When a neutral Ni vacancy (site 2 of 3) in La2Ni3P4 (P-4m2) (36-atom cell) is calculated with DFT (PBEsol), the average DOS within approximately ±0.4 eV of the Fermi level is 0.417 states/eV per atom. When a (001) slab of Bi1 Ca1 Rh1 (Pnma) (15.9 Å film) is calculated with r2SCAN meta-GGA (remark: doubtful: the cells may differ in a second way, such as a distortion that only some of them made, so their differences needn't come from the stated change), the work function Φ is 2.69 eV.